1. Nb on W's site beside Cl on S's site in free-standing monolayer 2H-WS2: rev-vdW-DF2 (remark: a lower bound, as the guest's own compounds aren't counted; not checked against measurements) neutral defect formation energy under W-rich conditions (Nb referenced to bcc Nb, Cl to Cl2 gas) -2.16 eV, neutral defect formation energy under S-rich conditions (Nb referenced to bcc Nb, Cl to Cl2 gas) -3.41 eV